HSE06 run on monoclinic HfO₂ (P2₁/c), Fᵢ-Hᵢ, charge -1, spin 1/2, about C1 symmetry, nucleus: Hf with 7 O at 2.04 to 2.25 Å, 5.67 Å from the atom with the most spin (remark: this charge is never the stable one) finished: net spin on the atom (in its Voronoi cell) = 0.007 electrons, net d spin on the atom (in its PAW sphere) = 0.006 electrons
r2SCAN on HSE06 geometries run on Si, point defect Ni_Si, charge -2, spin 1, about C3v symmetry, nucleus: Si with 4 Si at 2.33 to 2.36 Å, 3.75 Å from the atom with the most spin, mean of 3 alike finished: net spin on the atom (in its Voronoi cell) = 0.023 electrons
r2SCAN on HSE06 geometries run on alpha-quartz SiO₂, Sn_Si-V_O, charge +1, spin 1/2, about C1 symmetry, nucleus: Si with 4 O at 1.60 to 1.62 Å, 3.31 Å from the atom with the most spin (remark: this charge is never the stable one) finished: net spin on the atom (in its Voronoi cell) = 0.007 electrons
DD-PBE0 on HSE06 geometries run on HfZrO₄ (Pc), C_O-V_O, polar orthorhombic phase, Hf and Zr in alternate (001) planes, charge +3, spin 1/2, on the O site with 1 Hf and 2 Zr at a mean 2.11 Å and the O site with 2 Hf and 1 Zr at a mean 2.11 Å, about C1 symmetry, nucleus: Hf with 5 O at 2.05 to 2.11 Å and 1 C at 2.19 Å, 2.19 Å from the atom with the most spin finished: net spin on the atom (in its Voronoi cell) = 0.044 electrons
PBEsol on HSE06 geometries run on β-Si₃N₄, point defect Ti_Si, charge -1, spin 1/2, about Cs symmetry, nucleus: Si with 4 N at 1.68 to 1.76 Å, 3.0 Å from the atom with the most spin, mean of 2 alike finished: net spin on the atom (in its Voronoi cell) = 0.025 electrons
PBEsol on HSE06 geometries run on GaAs, N_As-V_Ga, charge -2, spin 1/2, about C1 symmetry, nucleus: Ga with 4 As at 2.44 to 2.47 Å, 2.44 Å from the atom with the most spin finished: net spin on the atom (in its Voronoi cell) = 0.010 electrons
r2SCAN on HSE06 geometries run on 4H-SiC (P63mc), Si on C's site, 4H polytype, charge +1, spin 1/2, on the quasi-cubic site of C, about C1 symmetry, nucleus: Si with 3 C at 1.87 to 1.88 Å and 1 Si at 2.16 Å, 2.16 Å from the atom with the most spin finished: net spin on the atom (in its Voronoi cell) = 0.000 electrons
PBEsol on HSE06 geometries run on hafnon (HfSiO₄), point defect Ge_Hf, charge -1, spin 1/2, about C2v symmetry, nucleus: Si with 4 O at 1.62 to 1.63 Å, 3.7 Å from the atom with the most spin, mean of 2 alike (remark: this charge is never the stable one) finished: net spin on the atom (in its Voronoi cell) = 0.005 electrons
PBEsol on HSE06 geometries run on bixbyite In₂O₃, Fᵢ-Fᵢ, charge -1, spin 1/2, about C1 symmetry, nucleus: F with 3 In at 2.19 to 2.26 Å and 3 O at 2.45 to 2.48 Å, part of the defect, 5.3 Å from the atom with the most spin finished: net spin on the atom (in its Voronoi cell) = 0.002 electrons
DD-PBE0 on HSE06 geometries run on GaP, point defect V_P, charge -2, spin 1/2, about C2 symmetry, nucleus: Ga with 4 P at 2.37 to 2.39 Å, 4.26 Å from the atom with the most spin, mean of 2 alike (remark: this charge is never the stable one) finished: net spin on the atom (in its Voronoi cell) = 0.028 electrons